orthorhombic C1 Cr1 S1 in Pmn21, -0.8% (001) biaxial strain / MACE-MPA-0 (machine-learned potential) (remark: doubtful: it relaxed to a cell whose proportions differ from the given one's by over 8%) / volume per atom: 11.9 A^3/atom
hexagonal C3 Mo2 W1 in P-6m2, uniaxial [1-100] strain of +1% / PET-MAD-S 1.6 (machine-learned potential) / volume per atom: 10.5 A^3/atom